{"formula": "the gas-phase dissociative ionization e⁻ + AlMe(OH)2 → Al(OH)2⁺ + CH3 + 2 e⁻", "xc": "CCSD(T)//ωB97X-D3(BJ)", "remark": "not checked against measurements; a structure keeps a stray imaginary mode", "thermochemical threshold at 0 K [eV]": 10.84}